{"compound": "surface reaction CH₃CH₂CH₃* → CH₃CH₂CH₂* + H* on the Si-terminated MnP-type RhSi(011) surface (axes b < a < c)", "method": "optB88-vdW//rev-vdW-DF2", "remark": "the same calculation in rev-vdW-DF2 missed its lab check", "activation energy from the adsorbed reactant [eV]": 1.26, "transition-state energy relative to the gas-phase reactant [eV]": 0.82}
{"compound": "cadmium-doped InAs (F-43m) with a dopant concentration of 5.6×10²⁰ atoms/cm³ (3.12% of the indium replaced)", "system": "periodic array of neutral dopants, at the undoped r2SCAN+rVV10 lattice, no spin-orbit coupling", "method": "HSE06 on r2SCAN geometries", "remark": "this method missed its lab check", "calculated shift in bandgap energy from the undoped to the doped crystal (host-like band edges) [eV]": -0.015}
{"compound": "one fluorine atom on suspended graphene containing a single carbon vacancy", "method": "r2SCAN+rVV10", "remark": "barely checked against measurements", "energy released on binding the free atom at its most stable site [eV]": 4.43, "energy relative to ½ F2 (at its deepest site) [eV]": -3.59}
{"compound": "dried amorphous SiO2, with strained, exposed Si and 1.4 free OH per nm²", "system": "C atom (in C5HF6O2; bonded to 3 F and C; C-F 1.33 to 1.35 Å, C-C 1.52 Å) of reacted hexafluoroacetylacetone (enol) (split into C5HF6O2 (on Si) and H (on O)), coverage 0.69 per nm²", "method": "r2SCAN ΔSCF on r2SCAN+rVV10 geometries", "remark": "its lab check passed, but had no case like this; one small patch, and a learned potential made the glass; the surface is metastable, as it has a lower form; other products may be lower", "C 1s XPS binding energy referred to the vacuum level of the surface before adsorption and calibrated to a single measured peak [eV]": 298.45}
{"compound": "the reaction CH3NH* → CH2NH* + H* on Al/Co-terminated CoAl(110)", "method": "harmonic transition-state theory on rev-vdW-DF2", "remark": "this method missed its lab check on barriers", "log₁₀ of the forward rate constant kf (s⁻¹) at 200 °C": 9.1, "log₁₀ of the forward rate constant kf (s⁻¹) at 300 °C": 9.7, "log₁₀ of the forward rate constant kf (s⁻¹) at 400 °C": 10.2, "300 °C reverse rate constant per site at unit coverages, log10(k/s⁻¹)": 3.2}
{"compound": "TiN(100) (clean surface)", "system": "inhibitor layer of butylphosphonic acid (bound by BuPO3H2 → PC4H10O3* + ½ H2), 1.78 nm² cell", "method": "rev-vdW-DF2//r2SCAN+rVV10", "remark": "r2SCAN+rVV10 missed its lab check on layers' densities and losses; its electronic state is in doubt", "coverage-dependent reaction energy per added molecule (0 to 0.6 molecules per nm²) [eV]": -2.82, "coverage-dependent reaction energy per added molecule (0.6 to 1.1 molecules per nm²) [eV]": -3.63, "coverage-dependent reaction energy per added molecule (1.1 to 1.7 molecules per nm²) [eV]": -3.25, "coverage-dependent reaction energy per added molecule (1.7 to 2.2 molecules per nm²) [eV]": -3.38, "coverage-dependent reaction energy per added molecule (2.2 to 3.4 molecules per nm²) [eV]": -2.95, "coverage-dependent reaction energy per added molecule (3.4 to 3.9 molecules per nm²) [eV]": -2.93}
{"compound": "subsurface Cl interstitial at the Si-terminated (112) surface of tetragonal MoSi₂", "system": "1.2 Cl atoms/nm², most stable site up to 2.15 Å deep", "method": "BEEF-vdW on rescaled rev-vdW-DF2 geometries", "remark": "the same calculation in rev-vdW-DF2 missed its lab check on pure metals; a host atom moved far off its site; metastable, as a structure with a displaced host atom lies over 1 eV lower", "solution energy E_sol of Cl relative to HCl(g) − ½ H₂(g) (E_sol < 0 exothermic) [eV]": 7.18, "energy relative to adsorbed Cl [eV]": 8.66}
{"compound": "pristine Ge(001)(2×1)", "system": "band of the rock of SiH3 bonded to Si (2 modes per cell) at the reacting site after the step Si2H6(g) → Si2H5* + H* (at neighbouring atoms of two dimers in one row (bare Ge and bare Ge)), 2.6 nm² cell", "method": "r2SCAN+rVV10", "remark": "the product may have lower forms", "minimum harmonic wavenumber among the band's modes [cm⁻¹]": 488, "highest harmonic frequency in the band [cm⁻¹]": 511, "harmonic wavenumber for polarization perpendicular to the surface [cm⁻¹]": 489, "infrared absorption wavenumber (harmonic approx., in-plane field) [cm⁻¹]": 510}
{"compound": "α-PdCl2(110)", "system": "reaction Pd* + TMEDA(g) → Pd(TMEDA)* (TMEDA = tetramethylethylenediamine) at a top Pd atom (originally bonded to 4 Cl), 1.55 nm² cell", "method": "r2SCAN+rVV10", "remark": "not checked against measurements", "reaction energy ΔE for taking up the ligand [eV]": -1.53}
{"compound": "zinc-blende boron phosphide", "system": "tin substituting for boron", "method": "r2SCAN with HSE06 band edges", "remark": "a further charge may be stable; this method missed its lab check", "most positive stable charge state [e]": 1, "lowest charge state that is stable [e]": 0.00}
{"compound": "the reaction MoO(NH2)Cl* → MoOCl* + NH2* on Mo/N-terminated β-Mo2N(001)", "method": "r2SCAN+rVV10//rev-vdW-DF2", "remark": "this method puts whole depositions too far uphill", "reaction energy for separately adsorbed reactants and products [eV]": 0.08}
{"compound": "ZrSiO4", "space_group": "I41/amd", "system": "Ir on Zr's site", "method": "HSE", "remark": "spin-orbit coupling matters here, and is left out; less sure for a partly filled d or f shell; the host's gap may be too narrow", "transition level ε(2-/-) measured from the VBM [eV]": 4.97, "transition level ε(2-/-) measured down from the CBM [eV]": 1.48, "transition level ε(3-/2-) measured from the VBM [eV]": 5.24, "transition level ε(3-/2-) measured down from the CBM [eV]": 1.21}
{"compound": "(21-32) twin boundary in WC-type WC", "method": "PBEsol + SOC + Landauer transport", "remark": "the same calculation in r2SCAN missed its lab check on pure metals' clean boundaries", "resistance-area product [fΩ m²]": 7.67, "average electron reflection coefficient [%]": 68.1, "conductance per area from the Landauer formula [×10¹⁵ S/m²]": 0.08884}
{"compound": "layered hexagonal Ga₀.₇₅Sc₀.₂₅N doped with 25 cat% Al, held flat", "system": "stress-free, one quasi-random Ga24Sc12Al12N48 cell", "method": "r²SCAN", "remark": "the same calculation in HSE06 missed its lab check", "calculated bandgap energy (counting any defect levels) [eV]": 2.39}
{"compound": "an O vacancy in amorphous Ga-Zn oxide (Ga:Zn = 2:1)", "system": "mean over sites", "method": "HSE06 (relaxed in HSE06) + transition-state theory with r2SCAN prefactors", "remark": "a learned potential made the glass; not checked against measurements", "log10 vacancy hopping rate [s⁻¹], lowest-Ea jump, charge +2, 100 °C": 2.4, "log10 vacancy hopping rate [s⁻¹], lowest-Ea jump, charge +2, 250 °C": 5.5, "log10 vacancy hopping rate [s⁻¹], lowest-Ea jump, charge +2, 400 °C": 7.2}
{"compound": "the gas-phase ion-pair formation e⁻ + RhI2 → RhI⁺ + I⁻ + e⁻", "method": "CCSD(T)//ωB97X-D3(BJ)", "remark": "not checked against measurements; a ground state's spin is unsure", "thermodynamic energy threshold E_thr at 0 K [eV]": 7.30}
{"compound": "the aqueous cleavage of the Ga-O bond of Ga(OH)F(H2O)-OGa(OH)2(H2O) (a cluster model of Ga2O3) by HF", "system": "3 further explicit waters, etchant at 1 mol/L, a path on which the metal first binds the new group", "method": "PBE0-D3(BJ)/SMD//B3LYP-D4", "remark": "this method missed its lab check; includes the metal's uptake of water; the metal may hold too few waters; forms with a further bridge, which can be much lower, were left out", "reactant-complex free energy at 25 °C, referenced to the free reactants [kJ mol⁻¹]": -8.2, "ΔG_TS1 vs. isolated reactants (Ga–F bond making plus 2 H transfers, T = 25 °C) [kJ mol⁻¹]": 13.5, "relative Gibbs energy ΔG of the intermediate (bond uncleaved, incoming non-water group bound to the metal, 25 °C, separated reactants as zero) [kJ mol⁻¹]": -28.4, "Gibbs energy of the Ga–O cleavage transition state (TS2) at 25 °C measured from the reactants at infinite separation [kJ mol⁻¹]": 4.8, "ΔG of the product complex vs. separated reactants (25 °C) [kJ mol⁻¹]": -21.7}
{"compound": "*NH₃ → *NH₂ + *H on CH₂CHCH₂*-precovered Mo(110), 2.7 CH₂CHCH₂* nm⁻²", "system": "1.12 nm² cell", "method": "RPBE//rev-vdW-DF2", "remark": "the barrier may be too high, as the path starts above the reactants' lowest state; any barrier to entering the layer is left out", "transition-state energy relative to the gas-phase reactant [eV]": 0.68}
{"compound": "electron-impact ion-pair formation of Ge⁺ and Br⁻ from gas-phase GeBr", "method": "r2SCAN-D4//ωB97X-D3(BJ)", "remark": "not checked against measurements", "thermodynamic energy threshold E_thr at 0 K [eV]": 8.28}
{"compound": "thermal ALD of Ir on Ir(211) from Ir(CH2CHCH2)3, then H2O", "system": "doses: 10 Pa for 2 s then 100 Pa for 10 s, with 5 s purges", "method": "a mean-field microkinetic model on optB88-vdW//rev-vdW-DF2 (worse than guessing on published processes)", "remark": "this model missed its lab check; every site acts as a step edge in the model; the precursor already loosens a ligand as it lands; the model has no sink for the precursor's carbon, so any that stays limits growth; no growth of Ir, with solid C favoured; that may be false, as this functional puts deposition too far uphill; a gap in growth may be false, as a full layer can jam in the model", "net number of Ir atoms deposited per unit area per cycle at 200 °C [atoms/nm²]": 0.00}
{"compound": "bare Ru(0001) surface", "system": "reaction Ru(chd)(CO)3 → Ru(chd)(CO)3* (between the inhibitors; Ru(chd)(CO)3 = tricarbonyl(1,3-cyclohexadiene)ruthenium) at a full inhibitor layer of trimethoxy(propyl)silane (bound by Si(nPr)(OMe)3 → SiC6H15O3* + ½ H2; 1.9 per nm²), 1.57 nm² cell", "method": "rev-vdW-DF2//r2SCAN+rVV10", "remark": "not checked against measurements; the inhibitors move aside, over an unknown barrier", "ΔE_rxn (separated reactants → adsorbed products) [eV]": -1.52}
{"compound": "Hf₀.₅Zr₀.₅O₂:Ti (Pca2₁, Ti on 6.25% of cation sites)", "system": "(001) film at -2% biaxial strain, one quasi-random Hf15Zr15Ti2O64 cell, single domain, axis 1 the long one and 3 along the polarization as counted from fluorite", "method": "r²SCAN", "remark": "not checked against measurements", "stiffness coefficient C11 [GPa]": 435, "stiffness coefficient C22 [GPa]": 406, "stiffness coefficient C33 [GPa]": 417, "stiffness coefficient C23 [GPa]": 147, "stiffness coefficient C13 [GPa]": 127, "stiffness coefficient C12 [GPa]": 184}
{"compound": "the gas-phase dissociation IrCl(CO)⁺ → Ir(CO)⁺ + Cl", "method": "ωB97M-V//ωB97X-D3(BJ)", "remark": "not checked against measurements", "ΔE of dissociation at 0 K [eV]": 2.70}
{"compound": "low-density amorphous structure of InGaZnO₄ at 5.53 grams per cubic centimetre", "system": "O atom (bonded to 2 In, 1 Ga and 1 Zn; 3.29 Å from the defect) at interstitial H (charge -1; as a hydroxyl; nearest metals Ga at 2.2 Å, Zn at 2.4 Å, In at 2.7 Å, Ga at 2.8 Å and Zn at 2.9 Å)", "method": "r²SCAN", "remark": "not checked against measurements; a learned potential made the glass; metals trap two of the electrons, and in HSE06 such forms are almost never as stable as charge +1; includes a lasting rearrangement of the glass; without the cell's charged background, about 0.2 eV higher per unit of positive charge; with the core hole its sign may differ", "O 1s BE shift (initial state only) vs. mean O BE of the defect-free film [eV]": 0.51, "initial-state ΔBE(O 1s) vs. the same atom without the defect [eV]": 0.26}
{"compound": "NaCl-type MgO–BeO superlattice with (110) orientation", "system": "5 and 1 cation planes in turn, stress-free", "method": "r2SCAN+rVV10", "remark": "not checked against measurements", "E − [0.833 E(rs-MgO) + 0.167 E(wz-BeO)] [meV per formula unit]": 171.3}
{"compound": "gas-phase ion-pair formation e⁻ + AlMe2(NMe2) → AlMe(NMe2)⁺ + CH3⁻ + e⁻", "method": "ωB97M-V//ωB97X-D3(BJ)", "remark": "not checked against measurements", "thermodynamic energy threshold E_thr at 0 K [eV]": 9.75}
{"compound": "Ga₂O₃ with an amorphous structure", "system": "Ga atom (bonded to 5 O; 2.99 Å from the defect) at interstitial H (charge -1; as a hydroxyl; nearest metals Ga at 2.2 Å, Ga at 2.7 Å, Ga at 3.0 Å, Ga at 3.2 Å and Ga at 3.3 Å)", "method": "LAK on r2SCAN geometries", "remark": "such values missed their lab check; a learned potential made the glass; metals trap two of the electrons, and in HSE06 such forms are almost never as stable as charge +1; includes a lasting rearrangement of the glass", "⁷¹Ga QCC (C_Q) [MHz]": -20.4}
{"compound": "dissociative electron ionisation of an isolated SeCl(NCO) molecule into SeCl⁺, neutral NCO and 2 outgoing electrons", "method": "CCSD(T)//ωB97X-D3(BJ)", "remark": "not checked against measurements", "thermodynamic energy threshold E_thr at 0 K [eV]": 11.83}
{"compound": "aqueous Si–H oxidation of SiF₃-H with peracetic acid as the oxidant", "system": "3 further explicit waters, etchant at 1 mol/L, multistep oxidation", "method": "r2SCAN-D4/SMD//B3LYP-D4", "remark": "this method missed its lab check", "reactant-complex free energy at 25 °C, referenced to the free reactants [kJ mol⁻¹]": 26.7, "Gibbs free energy of the first transition state (Si-O bond formation and H transfer) relative to the separated reactants at 25 °C [kJ mol⁻¹]": 24.2, "free energy of the adduct intermediate relative to the isolated reactants at 25 °C [kJ mol⁻¹]": 7.7, "G(TS2) − G(separated reactants) for H–O bond making, Si–H and O–O bond breaking and H transfer at 25 °C [kJ mol⁻¹]": 13.2, "ΔG of the product complex vs. separated reactants (25 °C) [kJ mol⁻¹]": -434.7}
{"compound": "amorphous HfO2 and amorphous SiO2 between TiN(001) electrodes with 1.7 more O per nm²", "system": "Si atom (bonded to 5 O at 1.63 to 1.81 Å; bonded to the added O; 3.8 Å into the amorphous SiO2 from the electrode's outer plane) at interstitial O (2.0 Å into the amorphous SiO2 from the electrode's outer plane) in a stack", "method": "PBEsol ΔSCF on r2SCAN geometries", "remark": "atoms' shifts narrowly missed their lab check; one small model of the interface; the shift's zero is unsure by a few tenths of an eV; the frozen core made Si's shifts 12% too large in test molecules", "Si 2p XPS peak shift toward higher binding energy relative to the mean line of defect-free a-SiO₂ at 3–5.5 Å from the metal [eV]": -0.45, "initial-state contribution to the Si 2p core-level shift relative to the average line 3 to 5.5 Å from the metal in defect-free amorphous SiO₂ [eV]": -0.34, "final-state (screening) contribution to the Si 2p binding-energy shift with respect to the mean peak position 3–5.5 Å from the metal in amorphous SiO₂ without the defect [eV]": -0.11}
{"compound": "β-silicon nitride", "system": "arsenic substituting for silicon, in its lowest form at each charge", "method": "DD-r2SCAN", "remark": "not checked against measurements", "minimum principal component of the elastic dipole tensor, charge state -3, Fermi level at the valence band maximum (positive for expansion) [eV]": 9.5, "elastic dipole tensor, middle principal component, q = -3, EF at VBM, positive if the defect expands the lattice [eV]": 15.8, "P1 in the -3 charge state for EF = Ev (elastic dipole principal values ordered P1 ≥ P2 ≥ P3, positive for dilatation of the crystal) [eV]": 21.4}
{"compound": "intermetallic CaPdPb", "space_group": "P6̄2m", "system": "r2SCAN structure", "method": "r2SCAN + SOC + Boltzmann transport with a constant mean free path", "remark": "the same calculation in r2SCAN missed its lab check", "nH(295 K) from the magnitude of the mean Hall coefficient [×10²² cm⁻³]": 1.44, "μH(295 K) per nm of mean free path [cm²/(V s)]": 1.66}